Computed values

Formula, Symmetry, Theory, Remark, Formation energy referenced to the P-62m phases of La6InGe2 and La6InPb2 [meV atom⁻¹]
La6InPbGe (lanthanum indium lead germanide), P-6, vdW-DF-C09, doubtful: it includes the strain energy of another functional's geometry, 2.665